1. cubic C (#227), under a constant hydrostatic tension of 2 GPa, in tension along [100], other stresses relaxed, stress and strain counted from the hydrostatic state: r²SCAN separation of the neighboring carbon atoms pulled apart most under tensile loading to 12.5% strain 1.606 Å, separation of the neighboring carbon atoms pulled apart most under tensile loading to 15% strain 1.622 Å, separation of the neighboring carbon atoms pulled apart most under tensile loading to 17.5% strain 1.638 Å, separation of the neighboring carbon atoms pulled apart most under tensile loading to 20% strain 1.655 Å, separation of the neighboring carbon atoms pulled apart most under tensile loading to 22.5% strain 1.672 Å, separation of the neighboring carbon atoms pulled apart most under tensile loading to 25% strain 1.689 Å